Computed values

[DFT (PBEsol)] NbRu5 (Cmmm): average DOS within approximately ±0.2 eV of the Fermi level = 1.028 states/eV per atom, polycrystalline shear modulus in the Voigt-Reuss-Hill approximation = 144.9 GPa, aggregate Young's modulus Y (VRH) = 374.9 GPa, Poisson's ratio (Voigt–Reuss–Hill average) = 0.294, longitudinal acoustic velocity (polycrystalline average) = 6.489 km s⁻¹, vt (polycrystal) = 3.506 km s⁻¹